DFT results

Within ωB97M-V//ωB97X-D3(BJ), gaseous SnCl2 (name: tin dichloride) is found to have a contribution of tin 5p atomic orbitals to the molecular orbital holding the excess electron in the relaxed anion of 87 %, a contribution of chlorine 3p atomic orbitals to the molecular orbital holding the excess electron in the relaxed anion of 10 % and an rms radius of the anion orbital holding the extra electron after geometry relaxation of 2.1 Å.

gaseous Sn(vinyl)4 (name: tetravinyltin) was studied in ωB97M-V//ωB97X-D3(BJ) (remark: the ion is at best metastable), where its contribution of tin 5p atomic orbitals to the molecular orbital holding the excess electron in the relaxed anion equals 34 %, its contribution of carbon 2p atomic orbitals to the molecular orbital holding the excess electron in the relaxed anion equals 33 %, its contribution of tin 5s atomic orbitals to the molecular orbital holding the excess electron in the relaxed anion equals 13 %, its contribution of carbon 2s atomic orbitals to the molecular orbital holding the excess electron in the relaxed anion equals 10 %, its excess-electron orbital weight outside the occupied free-atom shells (relaxed anion) equals 6 % and its rms radius of the anion orbital holding the extra electron after geometry relaxation equals 2.4 Å.

Within ωB97M-V//ωB97X-D3(BJ), gaseous SnCl (name: tin monochloride) is found to have a contribution of tin 5p atomic orbitals to the molecular orbital holding the excess electron in the relaxed anion of 94 %, a contribution of chlorine 3p atomic orbitals to the molecular orbital holding the excess electron in the relaxed anion of 5 % and an rms radius of the anion orbital holding the extra electron after geometry relaxation of 2.1 Å.

gaseous Sn(hmds)2 (name: bis(bis(trimethylsilyl)amido)tin) was studied in ωB97M-V//ωB97X-D3(BJ), where its contribution of tin 5p atomic orbitals to the molecular orbital holding the excess electron in the relaxed anion equals 89 %, its contribution of nitrogen 2p atomic orbitals to the molecular orbital holding the excess electron in the relaxed anion equals 4 % and its rms radius of the anion orbital holding the extra electron after geometry relaxation equals 2.1 Å.

gaseous Sn(SiH3)2 (name: bis(silyl)tin) was studied in ωB97M-V//ωB97X-D3(BJ), where its contribution of tin 5p atomic orbitals to the molecular orbital holding the excess electron in the relaxed anion equals 88 %, its contribution of hydrogen 1s atomic orbitals to the molecular orbital holding the excess electron in the relaxed anion equals 7 % and its rms radius of the anion orbital holding the extra electron after geometry relaxation equals 2.1 Å.

Within ωB97M-V//ωB97X-D3(BJ), gaseous SnMe3(NHMe) (name: trimethyl(methylamido)tin) (remark: the ion is at best metastable) is found to have a contribution of tin 5p atomic orbitals to the molecular orbital holding the excess electron in the relaxed anion of 36 %, a contribution of tin 5s atomic orbitals to the molecular orbital holding the excess electron in the relaxed anion of 16 %, a contribution of nitrogen 2p atomic orbitals to the molecular orbital holding the excess electron in the relaxed anion of 15 %, a contribution of carbon 2p atomic orbitals to the molecular orbital holding the excess electron in the relaxed anion of 12 %, a contribution of hydrogen 1s atomic orbitals to the molecular orbital holding the excess electron in the relaxed anion of 6 % and a contribution of carbon 2s atomic orbitals to the molecular orbital holding the excess electron in the relaxed anion of 4 %.

gaseous SnEt (name: ethyltin) was studied in ωB97M-V//ωB97X-D3(BJ), where its contribution of tin 5p atomic orbitals to the molecular orbital holding the excess electron in the relaxed anion equals 98 % and its rms radius of the anion orbital holding the extra electron after geometry relaxation equals 2.2 Å.

gaseous SnH2(tBu) (name: (tert-butyl)dihydridotin) was studied in ωB97M-V//ωB97X-D3(BJ), where its contribution of tin 5p atomic orbitals to the molecular orbital holding the excess electron in the relaxed anion equals 62 %, its contribution of tin 5s atomic orbitals to the molecular orbital holding the excess electron in the relaxed anion equals 18 %, its contribution of carbon 2p atomic orbitals to the molecular orbital holding the excess electron in the relaxed anion equals 9 %, its contribution of hydrogen 1s atomic orbitals to the molecular orbital holding the excess electron in the relaxed anion equals 9 % and its rms radius of the anion orbital holding the extra electron after geometry relaxation equals 2.1 Å.

Within ωB97M-V//ωB97X-D3(BJ), gaseous SnMe3(GeH3) (name: (germyl)trimethyltin) (remark: the ion is at best metastable) is found to have a contribution of tin 5p atomic orbitals to the molecular orbital holding the excess electron in the relaxed anion of 28 %, a contribution of tin 5s atomic orbitals to the molecular orbital holding the excess electron in the relaxed anion of 16 %, a contribution of germanium 4p atomic orbitals to the molecular orbital holding the excess electron in the relaxed anion of 16 %, a contribution of hydrogen 1s atomic orbitals to the molecular orbital holding the excess electron in the relaxed anion of 11 %, a contribution of carbon 2p atomic orbitals to the molecular orbital holding the excess electron in the relaxed anion of 10 % and a contribution of germanium 4s atomic orbitals to the molecular orbital holding the excess electron in the relaxed anion of 10 %.

gaseous Sn(NMe2) (name: (dimethylamido)tin) was studied in ωB97M-V//ωB97X-D3(BJ), where its contribution of tin 5p atomic orbitals to the molecular orbital holding the excess electron in the relaxed anion equals 89 %, its contribution of nitrogen 2p atomic orbitals to the molecular orbital holding the excess electron in the relaxed anion equals 7 % and its rms radius of the anion orbital holding the extra electron after geometry relaxation equals 2.3 Å.

gaseous SnH(CF3) (name: hydrido(trifluoromethyl)tin) was studied in ωB97M-V//ωB97X-D3(BJ), where its contribution of tin 5p atomic orbitals to the molecular orbital holding the excess electron in the relaxed anion equals 96 % and its rms radius of the anion orbital holding the extra electron after geometry relaxation equals 2.0 Å.

gaseous SnMe(OH) (name: hydroxo(methyl)tin) was studied in ωB97M-V//ωB97X-D3(BJ), where its contribution of tin 5p atomic orbitals to the molecular orbital holding the excess electron in the relaxed anion equals 90 %, its contribution of oxygen 2p atomic orbitals to the molecular orbital holding the excess electron in the relaxed anion equals 6 % and its rms radius of the anion orbital holding the extra electron after geometry relaxation equals 2.3 Å.